With r2SCAN meta-GGA, we obtain for HfLa2MnO24W6 (P1) (remark: the magnetic order is undecided) a maximum local moment m_max of 4.25 Bohr magnetons, a magnetic polarization J of 0.12 T and an E(lowest non-FM order) − E(FM) of -1 meV per magnetic atom.
Calculations on Sc5Mg2Hf2Ga4B16 (P-6m2) with r2SCAN, with faces that a learned potential relaxed and DFT didn't yield a nanoparticle formation energy ΔEf at a size of 5 nm, using slab models relaxed only with a machine-learned interatomic potential of -0.543 eV/atom.
Calculations on Ba7F2H12 (P-6) with r2SCAN meta-GGA yield a mass per unit volume of 4.39 g/cm^3, a formation energy ΔEcp relative to the most competing phases of 55 meV/atom and a cohesive energy of 3.19 eV/atom.
With r2SCAN meta-GGA, we obtain for the (010) GaLaNi surface (Pnma) (without spin polarization) a WF of 3.2 eV.
Calculations on beta-O3Te with r2SCAN+rVV10 yield a net magnetic moment μ of 0.0 Bohr magnetons per atom.
Calculations on K3Ca12Bi4Se3Br9 (Pm-3n) with r2SCAN meta-GGA yield a formation energy of -1.8 eV/atom.
With r2SCAN meta-GGA, we obtain for As7Fe2NiRhSb (P1) a mass per unit volume of 7.64 g/cm^3, a formation energy ΔEcp relative to the most competing phases of 42 meV/atom, a cohesive energy of 3.75 eV/atom and a DOS at the Fermi level of 0.09 per eV per atom.
Calculations on Be2Fe (P63/mmc) with r2SCAN meta-GGA yield a mass per unit volume of 4.73 g/cm^3, a formation energy ΔEcp relative to the most competing phases of -87 meV/atom, a cohesive energy of 4.32 eV/atom and a DOS at the Fermi level of 0.28 per eV per atom.